Computed values

SevenNet-l3i5 (machine-learned potential) gives ZnV2P4O14 (No. 2) (remark: without LO-TO splitting) a highest-frequency Γ mode without LO–TO splitting of 1270 cm^-1.
GGA-PBE predicts that Ge2Si (No. 225) (in the unit cell of Pt2Si) (remark: without LO-TO splitting) has a highest-frequency Γ mode without LO–TO splitting of 331 cm^-1.
PBE+D3(BJ) predicts that WMoSe4 (No. 51) ((100)-plane biaxial strain: +2%) (remark: without LO-TO splitting) has a highest-frequency Γ mode without LO–TO splitting of 332 cm^-1.
MACE-MPA-0 (machine-learned potential) predicts that ScInAl2O6 (R3) (-2% biaxial strain in the (11-20) plane) (remark: without LO-TO splitting) has a highest-frequency Γ mode without LO–TO splitting of 699 cm^-1.